Calculations on the reaction O-H* + SiI4 → O-SiI3* + HI (first ligand exchange) on amorphous SiO$_{2}$ with a surface OH density of 4.1 nm⁻² (1.45 nm² cell) with transition-state theory on rev-vdW-DF2//r2SCAN+rVV10 (remark: r2SCAN+rVV10 missed its lab check on barriers; one patch of a glass that a learned potential made) yield a log10 of the rate constant of crossing the barrier in s⁻¹ (from the adsorbed state, 300 °C) of 1.8 and a log10 of the rate constant of crossing the barrier in s⁻¹ (from the adsorbed state, 400 °C) of 3.3.